Computed values

| formula | space group | theory | result |
|---|---|---|---|
| ScFeNiSi2 | I-4m2 | r2SCAN+SOC | orbital moment per Fe atom (M ∥ c) 0.028 Bohr magnetons; μ_orb of Fe (spins ∥ [110]) 0.040 Bohr magnetons |
| MgNiBN | P4/nmm | r2SCAN | daylight transmission at 10 nm thickness 35 % |